* zinc selenate (space group Cmcm): DFT (r2SCAN) specific heat capacity at constant volume c$_V$ (T = 298 K) 0.528 J/g·K
* Bi$_3$Te$_2$S (space group P-3m1), at a temperature of 300 K: r²SCAN+rVV10 frequency at 50% cumulative lattice thermal conductivity 31 cm⁻¹, frequency at 90% cumulative lattice thermal conductivity 82 cm⁻¹
* Sc$_3$As$_2$Te (space group P6$_3$/mmc): DFT (r2SCAN) maximum phonon energy 34 meV
* alpha-cristobalite SiO2 (space group P41212): DFT (r2SCAN) calculated energy band gap 6.34 eV [lab value: SiO2 (phase not stated): band gap = 9.0 eV (indirect)]